Simulation summary

* Sr$_2$NbSnO$_6$ (P4/mmm, No. 123): PBE energy of formation -2.44 eV/atom
* Co$_2$PtCuAl$_2$ (P-4m2, No. 115): PBEsol energy of formation 0.05 eV/atom
* TaWTe$_4$ (P-6m2, No. 187): optB88-vdW (remark: doubtful: it includes the strain energy of another functional's geometry) energy of formation -0.17 eV/atom
* Cs3Sr (Pm-3m): r2SCAN energy of formation 0.14 eV/atom
* VTaO$_4$ (Cmmm, No. 65): BLYP (remark: doubtful: it includes the strain energy of another functional's geometry) energy of formation -2.81 eV/atom
* InSbSe$_2$Te (R3m, No. 160): PET-MAD-S 1.6+D3(BJ) (machine-learned potential) energy of formation -0.45 eV/atom
* ordered Ta$_{0.5}$Nb$_{0.5}$Ru (I4/mmm, No. 139): LAK energy of formation -0.33 eV/atom
* MnFeB$_2$ (Pmc2$_1$, No. 26): RPBE energy of formation -0.43 eV/atom
* alpha-CTa2 (P-3m1): MACE-MPA-0 (machine-learned potential) energy of formation -0.64 eV/atom; vs observed: formation enthalpy -213.4 kJ/mol, or -0.7372 eV/atom (hexagonal, 298 K)
* Sr$_2$InTaO$_6$ (P4/mmm, No. 123): PBE energy of formation -2.57 eV/atom
* SbVTe4, sheet: PBE energy of formation -0.15 eV/atom
* TeMoSe6 (Pmm2): LDA (remark: doubtful: it includes the strain energy of another functional's geometry) energy of formation 0.30 eV/atom